First-principles data

4H-PbI2 in P63mc, hexagonal, two-dimensional structure, 1 layer / PBE+D3(BJ) / electron effective mass 0.27 m0
ZnHgCd3Se5 in Cm, monoclinic / DFT-r2SCAN / electron effective mass 0.07 m0
Cs2CdHgCl6 in Fm-3m / DFT-PBE / electron effective mass 0.18 m0
tellurite (TeO2), two-dimensional structure, 1 layer / DFT-r2SCAN / electron effective mass 0.53 m0
AlIn4AsP3Sb in P1, triclinic / DFT-PBEsol / electron effective mass 0.05 m0
Tl4Se3S in Fmm2, orthorhombic / optB86b-vdW (remark: doubtful: the gap is so narrow that the bands may be inverted) / electron effective mass 0.22 m0
NaLi3Cu4O4 in Imm2 / DFT-PBEsol / electron effective mass 0.65 m0
BiSb5Te9 in Cm / r2SCAN+D3(BJ) (remark: doubtful) / electron effective mass 0.12 m0